Calculated properties

Ge2N2O (space group Cmc21), +2% (001) biaxial strain | LDA | strain energy 6.149 meV/atom | average in-plane normal stress (+ tensile, − compressive) 3.864 GPa
SnGeS4, sheet | HSE06@PBE | calculated electronic band gap 1.7 eV
ZnSnO3 (zinc tin trioxide) (space group P2/c), -2% (001) biaxial strain | r2SCAN | volume 11 Å³ per atom
ZrTi3Si4 (space group Pmmm) | PBE | volume 16 Å³ per atom
Sn4Se5S3 (space group Cm), +2% biaxial strain in the (010) plane | HSE06@PBE | calculated minimum direct band gap 0.990 eV
MgO6Sn2Te (space group Fm-3m), at the lattice parameters of MgPb2TeO6 | r2SCAN (remark: doubtful) | harmonic mean of the directional hole effective masses 0.597 m_e
rocksalt vanadium(III) nitride | LDA | mean density of states in a window of roughly ±0.2 eV centred on E_F 0.768 states/eV per atom | mean magnitude of the group velocity on the Fermi surface 4.647 10⁵ m/s
Al2BiLaO6 (space group Fm-3m) | TPSS | calculated minimum direct band gap 2.338 eV
GaInO3 (space group R3m) | SCAN (remark: doubtful) | mean density of states in a window of roughly ±0.2 eV centred on E_F 0.064 states/eV per atom
CaCo5HfNi5 (space group Cmm2) | LDA | longest center-to-vertex distance in the Hf coordination polyhedron 3.068 Å
BrI2PbRb (space group P4/mmm), at p = 2 GPa | SCAN | harmonic mean of the directional hole effective masses 0.102 m_e
Heusler MnRh2Ge (space group Fm-3m) | PET-OMat-S (machine-learned potential) | min. optical phonon freq. at Γ (imag. as negative) 148.8 cm⁻¹
AgAuSn2 (space group Pmma) | AM05 | mean density of states in a window of roughly ±0.2 eV centred on E_F 0.341 states/eV per atom
InGaAl2Sb4 (space group Pmm2) | r2SCAN | volume 31 Å³ per atom
CSi4 (space group Cm) | PBE | ⟨d⟩ from the C site to its 4 NNs 1.973 Å
CdS5Zn4 (space group I-4m2) | LDA | average electron effective mass 0.15 m_e